Simulation summary

sapphire (alumina), Be at the Al position (Be$_{\mathrm{Al}}$), charge 0, spin 1/2, about C1 symmetry, nucleus: Al with 6 O at 1.82 to 1.97 Å, 1.87 Å from the atom with the most spin by r²SCAN on HSE06 geometries (remark: the isotropic part lacks core polarization) -> isotropic hyperfine parameter a for ²⁷Al -23.0 MHz, ²⁷Al dipolar hyperfine coupling b (A$_∥$ = a$_{iso}$ + 2b) 0.93 MHz
wurtzite AlN (P63mc), B on Al's site next to Y on Al's site, charge -1, spin 1/2, about Cs symmetry, nucleus: Al with 4 N at 1.85 to 1.90 Å, 4.6 Å from the atom with the most spin by r²SCAN on HSE06 geometries (remark: rough, as it's sensitive to the k-mesh; the isotropic part lacks core polarization) -> isotropic hyperfine parameter a for ²⁷Al 13.2 MHz, ²⁷Al dipolar hyperfine coupling b (A$_∥$ = a$_{iso}$ + 2b) 0.89 MHz